DFT results

defect-free single crystal of face-centered cubic Cu, uniaxial tension normal to (551) at 0 K, lateral lattice fixed, no shear, minimal cell (slip suppressed); DFT (r2SCAN); mean lateral stress at the highest normal stress, tension positive: 15.5 GPa